Computed values

## CdMgSe2 in P-4m2, tetragonal, substitutional vanadium on the Mg site, in the growth that favours it most
r2SCAN+rVV10 with HSE06 band edges results
formation energy with the Fermi level at midgap: 0.71 eV

## PtSiSb in Pbca, Sb vacancy, in the growth that favours it most
r2SCAN with HSE06 band edges results
formation energy with the Fermi level at midgap: 2.78 eV

## GeLiSe2 in P-1, triclinic, As(Se), site 2i at 0.29 0.78 0.4, in the growth that favours it most
r2SCAN with HSE06 band edges results
remark: further charges may be stable
formation energy with the Fermi level at midgap: 0.86 eV

## Rb2YScTe4 in P2/m, interstitial H, in the growth that favours it most
r2SCAN+rVV10 with HSE06 band edges results
remark: further charges may be stable
formation energy with the Fermi level at midgap: 1.88 eV

## Ba2MgAs2 in Cmc21, Ba on Mg's site, in the growth that favours it most
r2SCAN+rVV10 with HSE06 band edges results
formation energy with the Fermi level at midgap: 1.13 eV

## BeN4Si2Zn in I-4, tetragonal, H(i), in the growth that favours it most
r2SCAN with HSE06 band edges results
formation energy with the Fermi level at midgap: 1.64 eV

## PSSe3Y in P-1, triclinic, Ho(Y), in the growth that favours it most
r2SCAN+rVV10 with HSE06 band edges results
formation energy with the Fermi level at midgap: 0.04 eV

## Ba3In2P4 in C2/c, monoclinic, Ba(In), in the growth that favours it most
r2SCAN+rVV10 with HSE06 band edges results
formation energy with the Fermi level at midgap: 1.92 eV